DFT-r2SCAN predicts that substitutional P on the As site (P_As) (9-fold site) in CaRh6As4 (P-6m2, No. 187) (1-in-12 replacement) has a substitution energy of -0.71 eV.
r2SCAN+D3(BJ)-ATM gives As substituting for Te in NaAu3TiTe4 (P-43m) (1 in 16) a substitution energy of 0.71 eV.
DFT-PBEsol predicts that N substituting for O in AgCu2O4 (C2/c) (1 in 16) has a substitution energy of 2.86 eV.
DFT-HSE06 gives substitutional P on the B site (P_B) in AlB2-type scandium diboride (P6/mmm, No. 191) (1-in-16 replacement) a substitution energy of -0.18 eV.
MACE-MPA-0+D3(BJ) (machine-learned potential) gives substitutional Sb on the S site (Sb_S) (site 3 of 3) in TiPtS3Se (P3m1, No. 156) (1-in-12 replacement) a substitution energy of 1.70 eV.
vdW-DF2 predicts that substitutional Co on the Mg site (Co_Mg) in wolframite-type magnesium tungstate (1-in-8 replacement) (remark: doubtful: it includes the strain energy of another functional's geometry) has a substitution energy of 4.72 eV.
DFT-HSE06 gives substitutional P on the Ge site (P_Ge) (site 4 of 4) in Si5CGe4 (P1, No. 1) (1-in-12 replacement) (remark: doubtful: the cells may differ in a second way, such as a distortion that only some of them made, so their differences needn't come from the stated change) a substitution energy of -0.06 eV.
r2SCAN+D3(BJ)-ATM predicts that substitutional Li on the Au site (Li_Au) in Au3Ag7Zn (P3, No. 143) (1-in-9 replacement) (remark: doubtful: it includes the strain energy of another functional's geometry) has a substitution energy of -0.53 eV.
r2SCAN+D3(BJ)+SOC gives substitutional S on the C site (S_C) (next to 2 Hf and 4 Ta) in tetratantalum hafnium pentacarbide (I4/m, No. 87) (1-in-15 replacement) a substitution energy of 1.21 eV.
r2SCAN+SOC predicts that substitutional I on the Se site (I_Se) in Pd5HgSe (P4/mmm, No. 123) (1-in-4 replacement) (remark: doubtful: it includes the strain energy of another functional's geometry) has a substitution energy of 1.37 eV.
DFT-HSE06 predicts that substitutional Mo on the W site (Mo_W) (next to 8 V) in V5W4 (P-3m1, No. 164) (1-in-16 replacement) has a substitution energy of -0.09 eV.
DFT-HSE06 predicts that substitutional Co on the Ir site (Co_Ir) in iridium(III) sulfide (Pbcn, No. 60) (1-in-16 replacement) has a substitution energy of 0.32 eV.
MACE-MPA-0 (machine-learned potential) gives B substituting for C (site 2 of 2) in beta-Nb2C (P-31m) (1 in 9) a substitution energy of 0.57 eV.
DFT-r2SCAN gives substitutional S on the N site (S_N) (site 5 of 6) in Zn3Al2Zr3N8 (Cm, No. 8) (1-in-16 replacement) a substitution energy of -0.53 eV.
DFT-HSE06 predicts that substitutional Mg on the Ti site (Mg_Ti) (site 2 of 4) in Ti5NbC3 (C2/m, No. 12) (1-in-20 replacement) has a substitution energy of 2.38 eV.
DFT-HSE06 predicts that substitutional I on the Se site (I_Se) (site 2 of 3) in HfSn3S5Se3 (Cm, No. 8) (1-in-6 replacement) (remark: doubtful: it includes the strain energy of another functional's geometry) has a substitution energy of 0.39 eV.
DFT (LDA) gives Tl substituting for In (site 2 of 3) in Hf6In5Sb (Cmmm) (1 in 15) (remark: doubtful: it includes the strain energy of another functional's geometry) a substitution energy of 0.51 eV.
PET-OMAD-S (machine-learned potential) predicts that K substituting for Sr (15-fold site) in Sr3Cu4Al2 (C2/m) (1 in 9) has a substitution energy of 1.12 eV.
TPSS gives Te substituting for P (site 5 of 5) in Ga5AlP5As (P1) (1 in 10) (remark: doubtful: it includes the strain energy of another functional's geometry) a substitution energy of 1.37 eV.
r2SCAN+D3(BJ) predicts that substitutional Bi on the S site (Bi_S) (site 1 of 2) in tantalum disulfide (R-3m, No. 166) (1-in-16 replacement) has a substitution energy of 2.60 eV.
PET-OMAD-S (machine-learned potential) predicts that substitutional Ag on the Pt site (Ag_Pt) (next to 12 Pt) in Ru2Pt3 (R-3m, No. 166) (1-in-21 replacement) has a substitution energy of 0.34 eV.
DFT-PBEsol gives Y substituting for La (next to 12 Al and 4 Ga) in La2GaAl7 (P4mm) (1 in 8) a substitution energy of 0.57 eV.
DFT-r2SCAN gives substitutional Co on the Ti site (Co_Ti) in titanium trisulfide (P21/m, No. 11) (1-in-8 replacement) (remark: doubtful: it includes the strain energy of another functional's geometry) a substitution energy of 4.82 eV.
MACE-MPA-0 (machine-learned potential) predicts that substitutional As on the C site (As_C) in YAlCO (R-3m, No. 166) (1-in-8 replacement) has a substitution energy of -0.70 eV.
DFT-r2SCAN gives substitutional Cd on the Hg site (Cd_Hg) (site 2 of 5) in Hg5ZnS6 (P3m1, No. 156) (1-in-20 replacement) a substitution energy of -1.19 eV.
r2SCAN+rVV10 gives substitutional Pb on the In site (Pb_In) (site 2 of 4) in In7P5As2 (I-4m2, No. 119) (1-in-14 replacement) (remark: doubtful) a substitution energy of 1.49 eV.
WC predicts that substitutional Ti on the Pt site (Ti_Pt) in a sheet of platinum ditelluride (1-in-12 replacement) (remark: doubtful: it includes the strain energy of another functional's geometry) has a substitution energy of -0.95 eV.
r2SCAN+SOC predicts that substitutional Hf on the Ti site (Hf_Ti) in TiRhCuSn (F-43m, No. 216) (1-in-8 replacement) has a substitution energy of -0.14 eV.
PET-OMat-S+D3(BJ) (machine-learned potential) gives substitutional Bi on the Sb site (Bi_Sb) in SrBeSbH (P3m1, No. 156) (1-in-9 replacement) a substitution energy of 0.59 eV.
r2SCAN+SOC predicts that substitutional Nb on the Ta site (Nb_Ta) in Ti6TaSiC4 (P-6m2, No. 187) (1-in-4 replacement) has a substitution energy of -0.01 eV.
DFT (LDA) predicts that substitutional Se on the Te site (Se_Te) (site 2 of 2) in BiTe2Br4 (P-1, No. 2) (1-in-8 replacement) (remark: doubtful: it includes the strain energy of another functional's geometry) has a substitution energy of -0.14 eV.
DFT-r2SCAN gives substitutional Cu on the Ag site (Cu_Ag) (3-fold site) in Ag4TeO4S (P213, No. 198) (1-in-16 replacement) a substitution energy of 0.37 eV.